crystal  case  method  remark  result
gas-phase reaction Zr(NHMe)(OMe)3 → Zr(OMe)3 + NHMe  -  ωB97M-V//PBE0-D3(BJ)  not checked against measurements  bond dissociation enthalpy at 298 K 374.0 kJ/mol; Gibbs energy of reaction at 298 K and 1 bar 322 kJ/mol; Gibbs energy of reaction at 500 K and 1 bar 283 kJ/mol; Gibbs energy of reaction at 700 K and 1 bar 245 kJ/mol
gas-phase reaction FeCpI(CO)2 → FeI(CO)2 + Cp  -  PBE0-D3(BJ)  not checked against measurements; a ground state's spin is unsure  bond dissociation enthalpy at 298 K 271.5 kJ/mol; reaction entropy at 298 K and 1 bar 240 J/(mol K)
gas-phase reaction Ti(MeCp)F3 → Ti(MeCp)F2 + F  -  r²SCAN-D4//PBE0-D3(BJ)  -  bond dissociation enthalpy at 298 K 549.6 kJ/mol
the gas-phase reaction TaCl4(NEt2) → TaCl3(NEt2) + Cl  -  PBE0-D3(BJ)  -  bond dissociation enthalpy at 298 K 364.1 kJ/mol; reaction entropy at 298 K and 1 bar 148 J/(mol K)
the gas-phase reaction GaHI2 → GaI2 + H  -  r²SCAN-D4//PBE0-D3(BJ)  not checked against measurements  bond dissociation enthalpy at 298 K 289.0 kJ/mol
the gas-phase reaction Fe(acac)3 → Fe(acac)2 + acac  acac: acetylacetonato  ωB97M(2)//PBE0-D3(BJ)  not checked against measurements; a ground state's spin is unsure  bond dissociation enthalpy at 298 K 206.5 kJ/mol
gas-phase reaction TaCl5(PMe3) → TaCl5 + PMe3  -  ωB97M(2)//PBE0-D3(BJ)  not checked against measurements  bond dissociation enthalpy at 298 K 137.4 kJ/mol
gas-phase reaction WOF4 → WOF3 + F  -  ωB97M-V//PBE0-D3(BJ)  -  bond dissociation enthalpy at 298 K 528.2 kJ/mol; Gibbs energy of reaction at 298 K and 1 bar 479 kJ/mol; Gibbs energy of reaction at 500 K and 1 bar 445 kJ/mol; Gibbs energy of reaction at 700 K and 1 bar 412 kJ/mol
gas-phase reaction AlF3(py) → AlF3 + pyridine  py: pyridine  CCSD(T)//PBE0-D3(BJ)  -  bond dissociation enthalpy at 298 K 177.5 kJ/mol
gas-phase reaction Pt(acnac)2 → Pt(acnac) + acnac  acnac: 4-methylamino-3-penten-2-onato  r²SCAN-D4//PBE0-D3(BJ)  not checked against measurements  bond dissociation enthalpy at 298 K 466.6 kJ/mol
gas-phase reaction Ga(hfac)3 → Ga(hfac)2 + hfac  hfac: hexafluoroacetylacetonato  PBE0-D3(BJ)  not checked against measurements  bond dissociation enthalpy at 298 K 372.9 kJ/mol; reaction entropy at 298 K and 1 bar 224 J/(mol K)
the gas-phase reaction Sr(NH2)2 → Sr(NH2) + NH2  -  ωB97M-V//PBE0-D3(BJ)  not checked against measurements  bond dissociation enthalpy at 298 K 311.9 kJ/mol; Gibbs energy of reaction at 298 K and 1 bar 273 kJ/mol; Gibbs energy of reaction at 500 K and 1 bar 246 kJ/mol; Gibbs energy of reaction at 700 K and 1 bar 220 kJ/mol
gas-phase reaction ZrEt(OMe)3 → Zr(OMe)3 + Et  -  ωB97M-V//PBE0-D3(BJ)  not checked against measurements  bond dissociation enthalpy at 298 K 275.6 kJ/mol; Gibbs energy of reaction at 298 K and 1 bar 219 kJ/mol; Gibbs energy of reaction at 500 K and 1 bar 179 kJ/mol; Gibbs energy of reaction at 700 K and 1 bar 139 kJ/mol
gas-phase reaction PdMe2(tmeda) → PdMe(tmeda) + Me  tmeda: tetramethylethylenediamine  ωB97M-V//PBE0-D3(BJ)  not checked against measurements  bond dissociation enthalpy at 298 K 254.2 kJ/mol; Gibbs energy of reaction at 298 K and 1 bar 200 kJ/mol; Gibbs energy of reaction at 500 K and 1 bar 163 kJ/mol; Gibbs energy of reaction at 700 K and 1 bar 126 kJ/mol
gas-phase reaction MnCp(CO)2(py) → MnCp(CO)2 + pyridine  py: pyridine  r²SCAN-D4//PBE0-D3(BJ)  this method missed its lab check; a ground state's spin is unsure  bond dissociation enthalpy at 298 K 145.3 kJ/mol
the gas-phase reaction P(iBu)Cl2 → PCl2 + iBu  -  PBE0-D3(BJ)  -  bond dissociation enthalpy at 298 K 278.0 kJ/mol; reaction entropy at 298 K and 1 bar 192 J/(mol K)
gas-phase reaction GaCl3(SMe2) → GaCl3 + Me2S  -  ωB97M(2)//PBE0-D3(BJ)  this method missed its lab check  bond dissociation enthalpy at 298 K 111.7 kJ/mol
the gas-phase reaction TeCl(OH) → TeCl + OH  -  ωB97M(2)//PBE0-D3(BJ)  not checked against measurements; spin-orbit coupling is treated only roughly  bond dissociation enthalpy at 298 K 271.3 kJ/mol
gas-phase reaction Sn(NCO)4 → Sn(NCO)3 + NCO  -  CCSD(T)//PBE0-D3(BJ)  not checked against measurements  bond dissociation enthalpy at 298 K 354.4 kJ/mol
gas-phase reaction MgCl(OMe) → MgCl + OMe  -  r²SCAN-D4//PBE0-D3(BJ)  not checked against measurements  bond dissociation enthalpy at 298 K 363.1 kJ/mol
gas-phase reaction GeMe3(dmp) → GeMe3 + dmp  dmp: 3-dimethylaminopropyl  ωB97M-V//PBE0-D3(BJ)  not checked against measurements  bond dissociation enthalpy at 298 K 324.9 kJ/mol; Gibbs energy of reaction at 298 K and 1 bar 265 kJ/mol; Gibbs energy of reaction at 500 K and 1 bar 221 kJ/mol; Gibbs energy of reaction at 700 K and 1 bar 178 kJ/mol
gas-phase reaction SeH(NHtBu) → SeH + NHtBu  -  ωB97M(2)//PBE0-D3(BJ)  not checked against measurements  bond dissociation enthalpy at 298 K 229.7 kJ/mol
gas-phase reaction HfF4(NH2Me) → HfF4 + MeNH2  -  PBE0-D3(BJ)  not checked against measurements  bond dissociation enthalpy at 298 K 105.4 kJ/mol; reaction entropy at 298 K and 1 bar 143 J/(mol K)
gas-phase reaction ZnCl(NSi2H6) → ZnCl + NSi2H6  NSi2H6: disilylamido  PBE0-D3(BJ)  not checked against measurements  bond dissociation enthalpy at 298 K 360.7 kJ/mol; reaction entropy at 298 K and 1 bar 172 J/(mol K)
gas-phase reaction GeMe3(OtBu) → GeMe2(OtBu) + Me  -  CCSD(T)//PBE0-D3(BJ)  -  bond dissociation enthalpy at 298 K 335.7 kJ/mol
gas-phase reaction InBr3(NHMe2) → InBr3 + HNMe2  -  PBE0-D3(BJ)  this method missed its lab check  bond dissociation enthalpy at 298 K 133.5 kJ/mol; reaction entropy at 298 K and 1 bar 162 J/(mol K)
gas-phase reaction PtCpMe3 → PtCpMe2 + Me  -  r²SCAN-D4//PBE0-D3(BJ)  not checked against measurements  bond dissociation enthalpy at 298 K 201.8 kJ/mol
gas-phase reaction SnH2(OMe2) → SnH2 + Me2O  -  ωB97M(2)//PBE0-D3(BJ)  not checked against measurements  bond dissociation enthalpy at 298 K 66.5 kJ/mol
gas-phase reaction SiCl3(OH) → SiCl2(OH) + Cl  -  ωB97M-V//PBE0-D3(BJ)  -  bond dissociation enthalpy at 298 K 474.7 kJ/mol; Gibbs energy of reaction at 298 K and 1 bar 431 kJ/mol; Gibbs energy of reaction at 500 K and 1 bar 401 kJ/mol; Gibbs energy of reaction at 700 K and 1 bar 371 kJ/mol
the gas-phase reaction AlBr3(NMe3) → AlBr3 + NMe3  -  PBE0-D3(BJ)  this method missed its lab check  bond dissociation enthalpy at 298 K 175.5 kJ/mol; reaction entropy at 298 K and 1 bar 177 J/(mol K)
gas-phase reaction GeH3F → GeH3 + F  -  CCSD(T)//PBE0-D3(BJ)  -  bond dissociation enthalpy at 298 K 520.2 kJ/mol
the gas-phase reaction AlCl2(hfac) → AlCl2 + hfac  hfac: hexafluoroacetylacetonato  CCSD(T)//PBE0-D3(BJ)  not checked against measurements  bond dissociation enthalpy at 298 K 574.2 kJ/mol